Computed values

Ni2GeSi [Pmn21]
functional: a learned potential, Reuss's bound at 300 K, on a structure that the potential relaxed and DFT didn't
Reuss bulk modulus at 300 K from a machine-learning interatomic potential: 153.4 GPa